Calculated properties

HSE06 run on Cs1 Fe1 Mn1 O6 (space group P312, no. 149) finished: maximum site-projected spin moment = 2.885 μ_B
HSE12s run on F6 Ni1 Sb1 (space group R3̄, no. 148) finished: maximum site-projected spin moment = 1.788 μ_B